According to DFT (r2SCAN), a (100)-oriented film of Pd-Ag compound PdAg3 (thickness ≈ 12 Å, indexed as {0001} in the underlying hexagonal cell) has a theoretical electronic band gap of 0.00 eV.
At the sX-LDA level, an isolated sheet of W2Se3Te (P2/m, no. 10) (1-layer slab) shows a theoretical electronic band gap of 1.63 eV.
According to DD-RSH-CAM, Rb4Li4SeSTe2 (I4mm, no. 107) has a theoretical electronic band gap of 3.92 eV.
At the HISS level, the (10-10) surface of Zr2Fe3Si (P63/mmc) (4.3 Å film) shows a theoretical electronic band gap of 0.00 eV.
At the hybrid DFT (HSE06) level, Ag2B2SSe3 (P1) shows a theoretical electronic band gap of 2.62 eV.
According to hybrid DFT (HSE06), the Fe-Ir-Al compound Fe6IrAl (C2/m, no. 12) has a theoretical electronic band gap of 0.00 eV.
At the HSEsol+SOC level, Hf2CoSn (P21/m) shows a theoretical electronic band gap of 0.00 eV.
According to DFT (r2SCAN), Tl2In2ZrTe4 (thallium indium zirconium telluride) (P-1, no. 2) has a theoretical electronic band gap of 0.29 eV.